Computed values

H loss from cyclo[CCHCH(O)CHCHCH]* to the surface, giving cyclo[CCCH(O)CHCHCH]* + H*, on Mo(110) | optB88-vdW//rev-vdW-DF2 (remark: the same calculation in rev-vdW-DF2 missed its lab check) | activation barrier from the adsorbed reactant: 1.17 eV
dissociation of cyclo[CH2CH2CHCHCH]* into CpH* and H* on the Ru(10-11) surface | r2SCAN+rVV10//rev-vdW-DF2 (remark: the same calculation in rev-vdW-DF2 missed its lab check) | activation barrier from the adsorbed reactant: 0.13 eV